| formula | space group | method | ratio of absorption cross-section to particle volume for a small sphere suspended in water at wavelengths of 400 to 700 nm [μm²/μm³] | ratio of absorption cross-section to particle volume for a small sphere suspended in water at wavelengths of 700 to 1350 nm [μm²/μm³] |
|---|---|---|---|---|
| B6 Nb3 Ni20 | Fm-3m | r2SCAN meta-GGA | 12 | 3.5 |